First-principles data

r2SCAN meta-GGA predicts that monoclinic LaO14ScSi4Y2 (space group C2) (remark: doubtful: it includes the strain energy of another functional's geometry) has an enthalpy of mixing ΔH_mix from the C2 end members YScSi2O7 and YLaSi2O7 of 22.65 meV per atom.